DFT results

## SiO2(101) surface (α-cristobalite) bearing 4.9 OH/nm² as single silanols, reaction O-Mn(EtCp)* + N2H4 → O-Mn(NHNH2)* + EtCpH (co-reactant's ligand exchange; following O-H* + Mn(EtCp)2 → O-Mn(EtCp)* + EtCpH; the grafted Mn is bonded to one O and one OH of the surface), 1.63 nm² supercell
transition-state theory on r2SCAN+rVV10 results
remark: this method missed its lab check on barriers; the products lie above the transition state
base-10 logarithm of the rate constant (s⁻¹) at 400 °C, with the adsorbed state as the initial state: 5.8